Computed values

| crystal | space group | functional | mean electron mass [m_e] |
|---|---|---|---|
| CsCdAs | P4/nmm | HISS | 0.24 |